With r2SCAN meta-GGA, we obtain for a (10-10) film of WN (about 8 Å thick, with Ta for the outermost W) a density of states within about 0.2 eV of the Fermi energy of 0.603 states/eV per atom.